Simulation summary

compound; symmetry; case; method; remark; me* [mₑ]; expt.
Cl4H2Si2; P2_1/c; -; r2SCAN meta-GGA; doubtful; 1.82; -
Cd3BeSe4; R3m; -; SCAN; -; 0.12; -
C6H8As2; P2_1/c; -; rVV10; -; 0.46; -
Ge2Pt2SeTe; P2_1; -2% [010] uniaxial strain; GGA-PBEsol; doubtful: the gap is so narrow that the bands may be inverted; 0.26; -
Ce2HfO6; P-3m1; under uniaxial strain of -3% in the [0001] direction, other dimensions fixed; GGA-PBEsol; doubtful; 4.02; -
magnesium metasilicate post-perovskite; Cmcm; -; TPSS; -; 0.38; -
Cl6LuNa3; R3; -; SCAN; -; 0.42; -
C14H14N4O6; P-1; at 2 GPa; r2SCAN+D3(BJ); -; 3.39; -
B2Ga2N3P; R3m; -; HLE16; -; 0.30; -
C13H10N4O5; C2; -; HSE06+D3(BJ); doubtful; 3.26; -
C6H2B2Cl2Se4; P-1; under 2 GPa pressure; DFT-LDA; -; 1.10; -
WO3; P-421m; +1% biaxial strain in the (110) plane; GGA-PBEsol; doubtful; 0.32; unstrained WO3 (P21/c): electron mass 0.9 m_e (298 K, approximate value)
CH4 (methane); I-43m; under 1 GPa pressure; r2SCAN meta-GGA; -; 0.62; -
Bi2SbGaS6; R3m; at 3 GPa; r2SCAN+D4; -; 0.26; -
Cs2O2Pd; Immm; in the Rb2PdO2 lattice; r2SCAN meta-GGA; -; 1.04; -
Mg2O8SrTa2; R3m; -; GGA-PBEsol; -; 0.48; -
SnCl3Br; Pmn21; at 1 GPa; DFT-LDA; -; 0.70; -
SSeSn; P-3m1; -; rev-vdW-DF2; -; 0.33; -
C2H6Cl5SeTa; Cmc2_1; -1% (001) biaxial strain; HSE06+D3; doubtful; 4.89; -
As3B5PSb; R3m; -; TASK; -; 0.30; -
15R-silicon carbide; R3m; -1.6% [1-100] uniaxial strain; GGA-PBEsol; -; 0.35; unstrained SiC (15R, R3m): electron mass 1 m_e
Ge7S6Se; R-3; -; mBEEF; doubtful; 0.18; -
BeCu2GeS4; I-4; -; TASK; -; 0.50; -
CrO8RbS2; P-3; [0001]–[1-100] shear strain: +3.6%; GGA-PBEsol; doubtful; 5.77; -